r²SCAN gives W2S3O3 (C2/m) (remark: doubtful: the cell and its end members may not have kept one structure) an E_mix (ref. WO3 and WS3, both P4/nmm) of 23.24 meV atom⁻¹.